the reaction AlH2(acac)* → AlH(acac)* + H* on Ru(0001), acac: acetylacetonate
functional: harmonic transition-state theory on optB88-vdW//rev-vdW-DF2
remark: the same calculation in rev-vdW-DF2 missed its lab check on barriers
base-10 logarithm of the forward reaction rate constant in s⁻¹ at 200 °C: 12.8
base-10 logarithm of the forward reaction rate constant in s⁻¹ at 300 °C: 12.9
base-10 logarithm of the forward reaction rate constant in s⁻¹ at 400 °C: 13.0
log10 of the reverse rate constant in s⁻¹ at 300 °C, per site at unit coverages: 13.0
log10 of the reaction probability per gas-surface collision at 300 °C: 0.0

bond scission of adsorbed HCOOH that gives CHOH* and O* on rhodium (211)
functional: harmonic transition-state theory on RPBE//rev-vdW-DF2
base-10 logarithm of the forward reaction rate constant in s⁻¹ at 200 °C: -0.2
base-10 logarithm of the forward reaction rate constant in s⁻¹ at 300 °C: 1.9
base-10 logarithm of the forward reaction rate constant in s⁻¹ at 400 °C: 3.4
log10 of the reverse rate constant in s⁻¹ at 300 °C, per site at unit coverages: 2.4
log10 of the reaction probability per gas-surface collision at 300 °C: -11.3

elementary step acac* + CH$_{3}$OH* -> Hacac* + CH$_{3}$O* on the Ir(211) surface, Hacac: acetylacetone (enol), acac: acetylacetonate
functional: harmonic transition-state theory on RPBE//rev-vdW-DF2
log10(k$_{f}$/s⁻¹) at 200 °C, per site at unit coverages: 6.3
log10(k$_{f}$/s⁻¹) at 300 °C, per site at unit coverages: 7.3
log10(k$_{f}$/s⁻¹) at 400 °C, per site at unit coverages: 8.0
log10 of the reverse rate constant in s⁻¹ at 300 °C, per site at unit coverages: 8.2

decomposition of adsorbed Al(N(CH$_{3}$)$_{2}$)2(Me-amd) to adsorbed Al(N(CH$_{3}$)$_{2}$)2 and adsorbed Me-amd on the Al/Ir-terminated (110) surface of IrAl, Me-amd: N,N'-dimethylacetamidinate
functional: harmonic transition-state theory on r²SCAN+rVV10//rev-vdW-DF2
remark: the same calculation in rev-vdW-DF2 missed its lab check on barriers
base-10 logarithm of the forward reaction rate constant in s⁻¹ at 200 °C: 8.7
base-10 logarithm of the forward reaction rate constant in s⁻¹ at 300 °C: 9.5
base-10 logarithm of the forward reaction rate constant in s⁻¹ at 400 °C: 10.1
log10 of the reverse rate constant in s⁻¹ at 300 °C, per site at unit coverages: 4.6
log10 of the reaction probability per gas-surface collision at 300 °C: 0.0